{"compound": "Ga3GeCN3", "space_group": "Pm, monoclinic", "system": "under 4.5 GPa", "method": "r2SCAN+D3(BJ)-ATM", "lowest zone-centre optic mode frequency (negative when imaginary) [cm^-1]": 142.2, "relative permittivity ε_r (electronic contribution, averaged over directions)": 5.797, "static refractive index n(0) averaged over directions": 2.408}
{"compound": "ordered AgZnAl0.5Ga0.5Te3", "space_group": "P1, triclinic", "system": "under 1.5 GPa", "method": "PET-MAD-S 1.6 (machine-learned potential)", "lowest zone-centre optic mode frequency (negative when imaginary) [cm^-1]": 31.18}
{"compound": "FeCuC5N6O", "space_group": "I4mm, tetragonal", "system": "-1.2% isotropic strain within the (001) plane", "method": "DFT (PBEsol)", "lowest zone-centre optic mode frequency (negative when imaginary) [cm^-1]": -26.18}
{"compound": "Ba2N2Br", "space_group": "C2/c, monoclinic", "system": "uniaxial strain ∥ [100]: -2.4%", "method": "PET-MAD-S 1.6 (machine-learned potential)", "lowest zone-centre optic mode frequency (negative when imaginary) [cm^-1]": 66.51}
{"compound": "ordered Cd0.8Hg0.2Se", "space_group": "R3m, rhombohedral", "system": "under 8 GPa", "method": "Stillinger-Weber (force field)", "lowest zone-centre optic mode frequency (negative when imaginary) [cm^-1]": 35.80}
{"compound": "La5C", "space_group": "R-3m, rhombohedral", "method": "DFT (PBEsol)", "lowest zone-centre optic mode frequency (negative when imaginary) [cm^-1]": 13.37}
{"compound": "LaZr2Ir2", "space_group": "I4/mmm, tetragonal", "method": "DFT (PBEsol)", "lowest zone-centre optic mode frequency (negative when imaginary) [cm^-1]": 75.17}
{"compound": "BaMgLa2O5", "space_group": "Immm, orthorhombic", "method": "r2SCAN+D3(BJ)-ATM", "lowest zone-centre optic mode frequency (negative when imaginary) [cm^-1]": 22.38, "relative permittivity ε_r (electronic contribution, averaged over directions)": 4.216, "static refractive index n(0) averaged over directions": 2.053}
{"compound": "Ba2NiSeO6", "space_group": "Fm-3m", "method": "PET-OMat-S (machine-learned potential)", "remark": "not the ground state", "lowest zone-centre optic mode frequency (negative when imaginary) [cm^-1]": 132.3}
{"compound": "PbGe5", "space_group": "P3m1", "method": "PET-OMat-S (machine-learned potential)", "remark": "metallic, and in good metals electrons carry most of the heat; the lattice part leaves out scattering by electrons, so may be too high", "lowest zone-centre optic mode frequency (negative when imaginary) [cm^-1]": 35.57, "mean phonon thermal conductivity κ_ph at a temperature of 300 K [W/(m·K)]": 7.049, "κ_L (⊥ c, 300 K) [W/(m·K)]": 8.448, "lattice thermal conductivity κ_L along c at 300 K [W/(m·K)]": 4.250, "directionally averaged lattice thermal conductivity at 300 K without isotope scattering [W/(m·K)]": 7.424}
{"compound": "WPtCu", "space_group": "P4/nmm, tetragonal", "system": "-1% isotropic strain within the (110) plane", "method": "DFT (PBEsol)", "lowest zone-centre optic mode frequency (negative when imaginary) [cm^-1]": 53.99}
{"compound": "RhPt5", "space_group": "C2/m, monoclinic", "system": "uniaxial strain ∥ [100]: +1.2%", "method": "SevenNet-0 (machine-learned potential)", "lowest zone-centre optic mode frequency (negative when imaginary) [cm^-1]": 48.19}